DFT results

| formula | case | functional | remark | result |
|---|---|---|---|---|
| amorphous 4:2:3 indium-gallium-zinc oxide | In atom (with a share of the trapped electrons; neighbours O at 2.06, 2.24 and 2.29 Å; H at 2.13 Å; nearest metal In at 2.75 Å; 1.7 Å from the defect) at an O vacancy holding one H (charge -1; as H on metal; the missing O was bonded to 3 In; nearest metals In at 1.7 Å, In at 2.1 Å, In at 2.3 Å, Ga at 3.0 Å and Zn at 3.1 Å) | LAK ΔSCF on r2SCAN geometries | not checked against measurements; a learned potential made the glass; it may ionize in a larger cell; metals trap two of the electrons, and in HSE06 such forms are almost never as stable as charge +1; without the cell's charged background, about 0.2 eV higher per unit of positive charge | XPS chemical shift ΔEb of the In 3d level relative to its mean in the defect-free film -0.44 eV |
| bond scission of adsorbed BF₂ that gives BF* and F* on rhodium (111) | - | RPBE//rev-vdW-DF2 | not checked against measurements | ΔE_rxn (species adsorbed separately) 0.64 eV |